Simulation summary

When BaCuP in P-6m2 is calculated with r²SCAN, the worst-axis ρ0λ is 934 ×10⁻¹⁶ Ω m².
We ran r²SCAN on Ta2W2Ru in I4/mmm and found that its worst-axis ρ0λ is 15.3 ×10⁻¹⁶ Ω m².
We ran r²SCAN on La6PtZn5 in Cmmm and found that its worst-axis ρ0λ is 21.4 ×10⁻¹⁶ Ω m².
When Sn4Mg in I4/mmm is calculated with r²SCAN, the worst-axis ρ0λ is 49.9 ×10⁻¹⁶ Ω m².
We ran r²SCAN on SnPd6Y2 in P-3m1 and found that its worst-axis ρ0λ is 28.6 ×10⁻¹⁶ Ω m².
We ran r²SCAN on La2Rh4ZnSi3 in P-4m2 and found that its worst-axis ρ0λ is 35.0 ×10⁻¹⁶ Ω m².
When Ba5Al4Bi5 in P4nc is calculated with r2SCAN+rVV10, the worst-axis ρ0λ is 76.3 ×10⁻¹⁶ Ω m².
When La2Pd6AlB in R-3m is calculated with r²SCAN, the worst-axis ρ0λ is 30.1 ×10⁻¹⁶ Ω m².
When Ga2Zn2Au3 in C2/m is calculated with r²SCAN, the worst-axis ρ0λ is 12.7 ×10⁻¹⁶ Ω m².
When Ca2Mg3Au2In in Cm is calculated with r²SCAN, the worst-axis ρ0λ is 25.1 ×10⁻¹⁶ Ω m².
When MgCu2Au8 in C2/m is calculated with r²SCAN, the worst-axis ρ0λ is 11.3 ×10⁻¹⁶ Ω m².
We ran r²SCAN on Pt2CaBaAs2 in P-3m1 and found that its worst-axis ρ0λ is 42.0 ×10⁻¹⁶ Ω m².
When AlHf5 in Cmmm is calculated with r²SCAN, the worst-axis ρ0λ is 16.7 ×10⁻¹⁶ Ω m².
When IrLaO5 in P-1 is calculated with r²SCAN, the worst-axis ρ0λ is 404 ×10⁻¹⁶ Ω m².
When Ag4Pd2Sr3 in C2/m is calculated with r²SCAN, the worst-axis ρ0λ is 31.3 ×10⁻¹⁶ Ω m².
When TiNi12 in I4/mmm is calculated with r²SCAN, the worst-axis ρ0λ is 11.0 ×10⁻¹⁶ Ω m² and the degree of transport spin polarisation is 31 %.
When MnSi3P3 in P21 is calculated with r²SCAN, the worst-axis ρ0λ is 329 ×10⁻¹⁶ Ω m² and the degree of transport spin polarisation is -100 %.
We ran r²SCAN on IrTaSi in P21/m and found that its worst-axis ρ0λ is 67.6 ×10⁻¹⁶ Ω m².
We ran r²SCAN on ordered ScSb0.5P0.5 in P63/mmc and found that its worst-axis ρ0λ is 53.5 ×10⁻¹⁶ Ω m².
When Al4GaBa2Ge3 in P-4m2 is calculated with r²SCAN, the worst-axis ρ0λ is 129 ×10⁻¹⁶ Ω m².
We ran r²SCAN on MnPd15Zn4 in P4/mmm and found that its worst-axis ρ0λ is 10.3 ×10⁻¹⁶ Ω m² and its degree of transport spin polarisation is 12 %.
We ran r²SCAN on Hf5Rh4Pd in P4/mmm and found that its worst-axis ρ0λ is 20.5 ×10⁻¹⁶ Ω m².
We ran r²SCAN on Au2Fe3 in I4/mmm and found that its worst-axis ρ0λ is 14.4 ×10⁻¹⁶ Ω m² and its degree of transport spin polarisation is 62 %.
When NiCu4Zn4 in I4/mmm is calculated with r²SCAN, the worst-axis ρ0λ is 8.00 ×10⁻¹⁶ Ω m².
We ran r²SCAN on CuRhNiNb in I-4m2 and found that its worst-axis ρ0λ is 13.3 ×10⁻¹⁶ Ω m².
We ran r²SCAN on Zn2Au10Ca in Fmmm and found that its worst-axis ρ0λ is 16.7 ×10⁻¹⁶ Ω m².
When Fe9W2Nb in R-3m is calculated with r²SCAN, the worst-axis ρ0λ is 15.1 ×10⁻¹⁶ Ω m² and the degree of transport spin polarisation is 29 %.
When Al6AuCa in P4/mmm is calculated with r²SCAN, the worst-axis ρ0λ is 33.5 ×10⁻¹⁶ Ω m².
We ran r²SCAN on Ba3YPd2O9 in P-3m1 and found that its worst-axis ρ0λ is 53.6 ×10⁻¹⁶ Ω m² and its degree of transport spin polarisation is -100 %.
We ran r²SCAN on TcMg3N4 in Pmn21 and found that its worst-axis ρ0λ is 342 ×10⁻¹⁶ Ω m² and its degree of transport spin polarisation is 100 %.
When Cu4TeSeS2 in I-4 is calculated with r²SCAN, the worst-axis ρ0λ is 14.9 ×10⁻¹⁶ Ω m².
We ran r²SCAN on Pd6MgNp in P4/mmm and found that its worst-axis ρ0λ is 24.0 ×10⁻¹⁶ Ω m².